Q: What does GGA-PBEsol give for a (001)-oriented Pd2Ni surface (I4/mmm, tetragonal) (21.8 Å thick)?
A: The mean distance to the nearest neighbour is 2.563 Å, the distance between the film's outermost nuclei is 19.70 Å and the shortest distance between two atoms is 2.547 Å.

Q: What does r²SCAN give for a neutral Pd vacancy (site 1 of 3) in LaPd6Cu6 (C2/m) (26-atom cell)?
A: The mean outward shift of the defect site's first shell of neighbours is -0.021 Å and the largest shift of a host atom is 0.226 Å.

Q: What does r²SCAN give for hafnium substituting for vanadium in VZn7 (Fm-3m, cubic) (1-in-4 replacement)?
A: The lattice constant a is 7.711 Å, the mean distance from the doped site to its 12 nearest neighbours is 2.806 Å and the change in volume per atom is 2.849 %.

Q: What does GGA-PBEsol give for a (010)-oriented Sc3CoCu2 surface (Cmmm, orthorhombic) (6.7 Å thick)?
A: The density of states within about 0.2 eV of the Fermi level is 0.739 states/eV per atom and the spin polarisation near the Fermi level is -1.50 %.

Task: estimate the BEEF-vdW result for Sr2Ir3PtGa4 (P-4m2, tetragonal).
Answer: density of states within about 0.4 eV of the Fermi level 0.381 states/eV per atom

Q: What does GGA-PBEsol give for Mg4ZnCdO6 (Pm, monoclinic) (remark: doubtful)?
A: The hole mass (harmonic mean over directions) is 1.237 m_e.

Task: estimate the GGA-PBEsol result for Sn substituting for Sb in Zr5Al2Sb (Fmmm) (1 in 4).
Answer: density of states within about 0.4 eV of the Fermi level 1.125 states/eV per atom

Q: What does r2SCAN-L give for ScCoPdAl (F-43m, cubic)?
A: The density of states within about 0.4 eV of the Fermi level is 0.370 states/eV per atom, the spin polarisation near the Fermi level is 39.20 % and the largest spin moment on one atom is 1.176 μB.

Q: What does r²SCAN give for a (11-20)-oriented Hf2ZrN2 surface (R3m, rhombohedral) (9.6 Å thick)?
A: The density of states within about 0.2 eV of the Fermi level is 0.562 states/eV per atom.

Task: estimate the optPBE-vdW result for Mg3La4Ag (P4/mmm, tetragonal).
Answer: density of states within about 0.4 eV of the Fermi level 1.080 states/eV per atom

Q: What does BEEF-vdW give for yttrium substituting for hafnium in Hf2TiSe4Te2 (C2/m, monoclinic) (1-in-6 replacement)?
A: The density of states within about 0.4 eV of the Fermi level is 0.295 states/eV per atom.

Task: estimate the HSE result for gallium substituting for zinc in CdZnSeTe (Pmn21, orthorhombic) (1-in-8 replacement).
Answer: calculated widest gap near the Fermi level 0.886 eV and calculated gap between filled and empty levels 0.000 eV

Task: estimate the Hartree-Fock result for CaV2O5 (Cmcm, orthorhombic).
Answer: net magnetic moment 0.2 μB per atom

Q: What does HSE give for FrK2AgAu2Bi2 (C2/m, monoclinic)?
A: The shear modulus (Hill average) is 9.24 GPa, the Young's modulus (Hill average) is 23.50 GPa, the energy of mixing from FrK2Au3Bi2 and FrK2Ag3Bi2 in the R-3m structure is -6.059 meV/atom, the Poisson's ratio (Hill average) is 0.271, the longitudinal speed of sound in a polycrystal is 2.015 km/s and the transverse speed of sound in a polycrystal is 1.129 km/s.

Task: estimate the MACE-MPA-0 (machine-learned potential) result for SnP2 (Pa-3, cubic).
Answer: bulk modulus 57 GPa

Q: What does SCAN+rVV10 give for a neutral vacant cadmium site (next to 3 S and 1 Te) in Cd2Hg3STe4 (Cm, monoclinic) (30-atom supercell, elemental reference states) (remark: doubtful: it includes the strain energy of another functional's geometry)?
A: The formation energy is 2.5 eV.